| formula | space group | system | theory | remark | result |
|---|---|---|---|---|---|
| free-standing rutile (P42/mnm) TiO$_{2}$(100) slab with 6 cation layers | - | 2×2 cell, with 3 × (O replaced by 2 F) on each face per 54 Å² cell | r2SCAN+rVV10 | not checked against measurements | vertical distance from cation layer 1 to cation layer 2, counted from the surface and averaged over the upper and lower faces 2.532 angstrom; vertical distance from cation layer 2 to cation layer 3, counted from the surface and averaged over the upper and lower faces 2.290 angstrom; vertical distance from cation layer 3 to cation layer 4, counted from the surface and averaged over the upper and lower faces 2.305 angstrom |
| aqueous Si-Si cleavage reaction between H$_{3}$PO$_{4}$ and the SiH(SiH$_{3}$)(OH)-SiH$_{3}$ cluster model of silicon | - | microsolvated by 3 additional H2O, c(etchant) = 1 mol/L, direct path without an adduct | ωB97M-V/C-PCM//B3LYP-D4 | this method missed its lab check; the change with temperature is unreliable | log10(k$_{Eyring}$/s⁻¹) per bond at 80 °C with 1 mol/L etchant -5.6; log10(k$_{Eyring}$/s⁻¹) per bond at 160 °C with 1 mol/L etchant -4.1 |
| hydroxylated monoclinic HfO2(-111), with 2.3 terminal OH and 2.3 bridging OH per nm² | - | C atom (in C5H6HfO; bonded to H, 2 C and Hf; one of 5 alike) of the adsorbed product of the step (O)2Hf(C5H5)(NMe2)* + H2O → (O)2Hf(C5H5)(OH)* + HNMe2 (earlier: HfCp(NMe2)3 binds at O-H and loses NMe2 as HNMe2, then the grafted group loses NMe2 as HNMe2 to another O-H), coverage 0.76 per nm² | HSE06 ΔSCF on r2SCAN+rVV10 geometries | its lab check passed, but had no case like this; the product may have lower forms | C 1s BE (vs. E$_{vac}$ of the adsorbate-free surface, one-point calibration to experiment) 289.85 eV |
| antipolar Pbca Hf$_{0.5}$Zr$_{0.5}$O$_{2}$ (100) slab in vacuum (6 cation layers) | - | (hkl) in the 10.0 × 5.2 × 5.1 Å cell setting, Hf/Zr ordered in alternate planes, in-plane ε$_{xx}$ = ε$_{yy}$ = -3%, no adsorbates | r2SCAN+rVV10 | not checked against measurements; it may have no barrier to the lower form; only metastable | diagonal component of the surface stress tensor along the 4.91 Å cell edge (tension positive) 4.15 N/m; surface stress in the in-plane direction orthogonal to the 4.91 Å edge of the surface cell (positive values tensile) 6.60 N/m; absolute value of the shear surface stress τ$_{xy}$ with x parallel to the 4.91 Å lattice vector 0.59 N/m |
| amorphous multicomponent oxide with In, Ga and Zn cations in a mole ratio of 4:2:3 | - | O atom (neighbours Ga at 1.93 Å (which has 5 O), Zn at 2.01 Å (4 O), In at 2.17 Å (6 O), In at 2.28 Å (5 O); 2.52 Å from the defect) at an O vacancy holding two H (charge 0; as two H on metals; the missing O was bonded to 3 In and 1 Zn; nearest metals Zn at 2.1 Å, In at 2.2 Å, In at 2.3 Å, In at 2.5 Å and Zn at 3.1 Å) | DFT (r2SCAN) | such values missed their lab check; a learned potential made the glass; the sign means little, as η is near 1 | ¹⁷O quadrupolar coupling constant C_Q 2.11 MHz; asymmetry parameter η of the electric field gradient tensor 0.94 |
| decomposition of adsorbed Al(CH$_{3}$)I to adsorbed AlI and adsorbed CH$_{3}$ on Al-terminated θ-CuAl$_{2}$(001) | - | - | r2SCAN+rVV10//rev-vdW-DF2 | the same calculation in rev-vdW-DF2 missed its lab check | forward barrier E$_{a}$,fwd, referenced to the adsorbed reactant 0.60 eV |
| ZnO:S (P63mc, [S] = 1.2×10²¹ cm⁻³, 2.78% of O sites) | - | periodic dopants in the neutral charge state, lattice vectors of the r2SCAN-relaxed undoped host, spin-orbit effects omitted | TASK on r2SCAN geometries | not checked against measurements | dopant scattering strength for electrons 1.05 eV from the band edge at scattering vector 0.60 Å⁻¹, as rms matrix element times cell volume 45 eV Å³ |
| amorphous multicomponent oxide with In, Ga and Zn cations in a mole ratio of 1:2:1 | - | O atom (bonded to 2 Ga and 1 Zn at 1.80 to 1.94 Å), non-defective cell, melt-quench realization 2 | HSE06 on r2SCAN geometries | such values missed their lab check; a learned potential made the glass | ¹⁷O quadrupolar coupling constant C_Q 5.17 MHz |
| gas-phase dissociative ionization e⁻ + InMe(SMe) → In(SMe)⁺ + CH3 + 2 e⁻ | - | - | CCSD(T)//ωB97X-D3(BJ) | not checked against measurements | minimum energy thermochemically required for the reaction at 0 K 8.73 eV |
| C solutes at the symmetric Σ11 (113)[1$\bar{1}$0] tilt boundary in fcc Rh | - | interstitially segregated, 2.78 solute atoms per square nanometre | DFT (r2SCAN) | - | nearest-neighbour C–Rh spacing (minimum) 2.06 angstrom; carbon solute charge by Bader partitioning -0.59 e; Δδ$_{n}$ (normal expansion, relative to clean GB) 0.12 angstrom |
| gaseous Ta(SiH3)Cl4 | - | name: tetrachloro(silyl)tantalum | binary-encounter-Bethe (BEB) theory on Hartree-Fock orbitals with an ωB97M-V threshold | not checked against measurements; Hartree-Fock's electronic state may differ from DFT's | rate coefficient for ionization by electron impact (Maxwell–Boltzmann distribution, k_BT_e = 2 eV) 3.4e-16 m³/s; rate coefficient for ionization by electron impact (Maxwell–Boltzmann distribution, k_BT_e = 3 eV) 3.2e-15 m³/s; rate coefficient for ionization by electron impact (Maxwell–Boltzmann distribution, k_BT_e = 5 eV) 2.4e-14 m³/s; rate coefficient for ionization by electron impact (Maxwell–Boltzmann distribution, k_BT_e = 10 eV) 1.3e-13 m³/s |
| low-density a-InGaZnO$_{4}$ (ρ = 5.24 g/cm³) | - | O atom (bonded to 3 In and 1 Zn; 3.21 Å from the defect) at an O vacancy (charge 0; the missing O was bonded to 2 In and 1 Zn; nearest metals In at 1.6 Å, In at 1.7 Å, Zn at 2.2 Å, Ga at 3.2 Å and Zn at 3.3 Å) | DFT (r2SCAN) | not checked against measurements; a learned potential made the glass; with the core hole its sign may differ | initial-state ΔBE(O 1s) vs. the O mean in the defect-free film -0.40 eV; initial-state chemical shift of the O 1s XPS binding energy from the same atom's defect-free value -0.11 eV |
| clean (110) surface of tungsten | - | reaction [C2H3O2]* + Hf(OtBu)4 → OtBu* + [C2H3O2]Hf(OtBu)3* (Hf(OtBu)4 = tetrakis(tert-butoxo)hafnium) at a full inhibitor layer of acetic acid (bound by AcOH → C2H3O2* + ½ H2; 7.4 per nm²), less one molecule per cell,, 1.48 nm² periodic slab, gas held at 10 Pa | transition-state theory on optB88-vdW//r2SCAN+rVV10 | not checked against measurements; from a constrained structure, not a true saddle; the final products' energy is unknown; with estimated vibrations | log10(r$_{net}$ / s⁻¹) per site at 150 °C, competing reactions neglected -74.2; log10(r$_{net}$ / s⁻¹) per site at 250 °C, competing reactions neglected -61.4; log10(r$_{net}$ / s⁻¹) per site at 350 °C, competing reactions neglected -52.7 |
| solid Sn(tBu)2(C5H4NSe)2 (C5H4NSe has SMILES [Se-]c1ccccn1) | - | molecular crystal, space group C2, 1 formula unit per primitive cell | r2SCAN+rVV10//rev-vdW-DF2 | the same calculation in rev-vdW-DF2 missed its lab check on differences between like compounds; melting and decomposition are ignored | log10 VP (Pa, 25 °C) -8.7; log10 VP (Pa, 175 °C) -0.2; log10 VP (Pa, 225 °C) 1.5; log10 VP (Pa, 275 °C) 2.8; T$_{sub}$(P$_{vap}$ = 1 Torr) 520 K |
| amorphous SrTiO3 | - | reaction Sr-O + H2O → Sr-OH + H-O of one molecule with one Sr-O bond, at one 2.59 Å bond picked as typical, with the attacked Sr bonded to 7 O, and the leaving O to 1 Ti and 3 Sr at angles of 106°, 110° and 118° to the bond | r2SCAN+rVV10 | barely checked against measurements; a learned potential made the glass; other bonds change too; probably about 0.2 eV too low, to judge by coupled cluster on molecules; the search is unsure in glasses with a metal; the attacked bond doesn't fully break | E(TS) − E(free molecule) − E(empty glass) 0.09 eV; ΔE‡ relative to the molecule's lowest minimum beside the bond 0.35 eV |
| amorphous In-Ga-Zn oxide (In:Ga:Zn = 3:1:1) | - | O atom (bonded to 2 In, 1 Ga and 1 Zn; 3.28 Å from the defect) at interstitial H (charge -1; as H on metal; nearest metals Zn at 1.7 Å, In at 1.9 Å, In at 3.0 Å, In at 3.3 Å and Ga at 3.4 Å) | HSE06 on r2SCAN geometries | such values missed their lab check; a learned potential made the glass; usually not the lowest form at this charge | ¹⁷O quadrupolar coupling constant C_Q -2.31 MHz |
| L12 TiZn3 | Pm-3m | - | RPBE//rev-vdW-DF2 | not checked against measurements | enthalpy of formation at 298 K (harmonic approximation) -0.181 eV atom⁻¹ |
| amorphous multicomponent oxide with In, Ga and Zn cations in a mole ratio of 10:1:1 | - | O atom (bonded to 2 In and 1 Ga; 3.60 Å from the defect) at an O vacancy holding one H (charge +1; as H on metal; the missing O was bonded to 3 In; nearest metals In at 2.1 Å, In at 2.2 Å, In at 2.3 Å, In at 3.5 Å and In at 3.8 Å) | DFT (r2SCAN) | such values missed their lab check; a learned potential made the glass | ¹⁷O quadrupolar coupling constant C_Q 5.47 MHz; asymmetry parameter η of the electric field gradient tensor 0.69 |
| BPSG with an atomic ratio B:P:Si = 3:2:14 (modeled as Si$_{28}$B$_{6}$P$_{4}$O$_{75}$) | - | reaction P-O + H2O → P-OH + H-O of one molecule with one P-O bond, at one 1.57 Å bond picked for a low transition state, with the attacked P bonded to 4 O, and the leaving O to 1 P and 1 Si at an angle of 128° to the bond, at the transition state | r2SCAN+rVV10 | the glass is a bond-switching model; the highest of 2 saddles; the H passes by way of another atom; a higher saddle may lie on the way | imaginary frequency (rest of the glass fixed) 1235 cm⁻¹; interatomic distance from the attacked P center to the leaving-group O 1.61 angstrom; r(P_attacked–O_molecule) 1.96 angstrom; d(O_molecule–H_transferred) 1.23 angstrom; leaving O–transferred H separation 3.32 angstrom |
| bixbyite In2O3 | Ia-3 | vacancy of O, charge +1, spin 1/2, about C1 symmetry, nucleus: In with 5 O at 2.11 to 2.16 Å, 4.06 Å from the atom with the most spin | hybrid DFT (HSE06) | probably depends on the cell's size; the isotropic part lacks core polarization | ¹¹⁵In isotropic hyperfine constant 688 MHz; ¹¹⁵In dipolar hyperfine coupling T (A∥ = A$_{iso}$ + 2T) 14.1 MHz |
| the gas-phase protolysis SiH3N(CH3)2 + N2H4 → SiH2(N(CH3)2)(NHNH2) + H2 | - | - | r2SCAN-D4//ωB97X-D3(BJ) | - | heat of reaction ΔH at 298 K -63.6 kJ mol⁻¹ |
| cubic RhAl (rhodium aluminide) | Pm$\bar{3}$m | Al$_\text{i}$ defect, (Al-Al)_Al dumbbell interstitial, ~⟨01-1⟩ orientation | PBEsol + dilute-defect thermodynamics with r2SCAN vibrations | not checked against measurements | log10 of the equilibrium defect concentration per lattice site at 400 °C in the stoichiometric crystal -53.1; log10 c$_{eq}$ (per lattice site) at 400 °C, Al-rich by 0.2 at.% -47.0; log10 c$_{eq}$ (per lattice site) at 400 °C, Rh-rich by 0.2 at.% -59.0 |
| α-cristobalite SiO2(101) with 4.9 Si-H per nm² | - | etch step (*O)3SiH + HCl(g) → (*O)3SiCl + H2(g) (HCl replacing H), 1.63 nm² cell | r2SCAN+rVV10 | - | change in zero-point energy from the adsorbed reactant to the transition state -0.03 eV; zero-point correction to the barrier measured from the separated reactants 0.01 eV; ΔE$_{ZPE}$ of adsorption into the pre-reaction state 0.04 eV; ΔZPE of reaction (isolated reactants to isolated products) -0.11 eV |
| reaction Al(CH3CH(CH2)CH3)2(EtCp)* → Al(CH3CH(CH2)CH3)(EtCp)* + CH3CH(CH2)CH3* on Al-terminated RuAl(100) | - | - | rev-vdW-DF2 | - | transition-state Al–C bond length for the bond being broken 2.55 angstrom; abs(ν$_{imag}$) at the TS, rigid slab 47 cm⁻¹; net Bader charge of the adsorbate at the transition state -1.84 e; ZPE correction to E$_{a}$,fwd 0.01 eV |